First-principles data

Crystal; Symmetry; Case; Theory; Remark; Result
reaction Rh(acac)(CO)2* + H* → Rh(CO)2* + Hacac* on Al/Rh-terminated RhAl(110); -; Hacac: acetylacetone (enol), acac: acetylacetonate; harmonic transition-state theory on r²SCAN+rVV10//rev-vdW-DF2; "the same calculation in rev-vdW-DF2 missed its lab check on barriers; the saddle is only one stage's, and another may be higher; DFT didn't follow the whole path"; "log10 of the forward rate constant in s⁻¹ (200 °C, per site at unit coverages) -3.7; log10 of the forward rate constant in s⁻¹ (300 °C, per site at unit coverages) -0.4; log10 of the forward rate constant in s⁻¹ (400 °C, per site at unit coverages) 1.9; log10 of the backward rate constant in s⁻¹ (300 °C, per site at unit coverages) 1.1"
elementary step PH₃* → PH₂* + H* at the Ni/Si-terminated (111) surface of NiSi; -; -; harmonic transition-state theory on rev-vdW-DF2; this method missed its lab check on barriers; "log10 of the forward rate constant in s⁻¹ (200 °C) 9.8; log10 of the forward rate constant in s⁻¹ (300 °C) 10.3; log10 of the forward rate constant in s⁻¹ (400 °C) 10.6; log10 of the backward rate constant in s⁻¹ (300 °C, per site at unit coverages) 2.9; log10 of the reaction probability per collision from the gas (300 °C) -0.1"
(011̄2) surface of InF₃; -; reaction In(HCOO)* + 2 F* → In vacancy + InF2(HCOO)(g) at a top In atom (originally bonded to 6 F), A = 1.17 nm² per surface cell; r²SCAN+rVV10; not checked against measurements; desorption energy of the etch product 5.08 eV
periodic bulk crystal of ZrF₄; C2/c; etch reaction ZrF4(s) + 4 HCOOH(g) → Zr(HCOO)4(g) + 4 HF(g); RPBE//r²SCAN+rVV10; only r2SCAN+rVV10 has a lab check's verdict; overall reaction energy per atom removed 2.22 eV